crystal & case & functional & shortest hydrogen bond (O-H···N, from the surface's H to the acceptor) [Å] & largest change in C-C bond length on adsorption [Å] & largest change in C-H bond length on adsorption [Å] & largest change in C-N bond length on adsorption [Å] \\
\hline
MeCN adsorbed on α-cristobalite SiO2(101) with 4.9 single silanols per nm² & non-dissociative adsorption, θ = 0.61 nm⁻² & r2SCAN+rVV10 & 1.81 & -0.005 & 0.001 & -0.001 \\